Computed values

* GeSiC2 (space group P3m1), ordered, space group P3m1, 38% unlike pairs: AM05 theoretical electronic band gap 2.02 eV
* zincblende GaN (space group F-43m), constrained to the AlN lattice: PBE0 theoretical electronic band gap 4.15 eV [experimental value: unstrained GaN (zincblende, F-43m): band gap = 3.27 eV (direct)]